Computed values

With GGA-PBE, we obtain for MgNb2O5 (001) in Cmcm, no. 63 (d_slab = 14.7 Å) a density of states N(E) averaged over approximately EF ± 0.2 eV of 0.275 states/eV per atom. With GGA-PBEsol, we obtain for TiPdGe (10-10) in P-62m, no. 189 (d_slab = 7.6 Å) (remark: doubtful) a density of states N(E) averaged over approximately EF ± 0.2 eV of 0.637 states/eV per atom.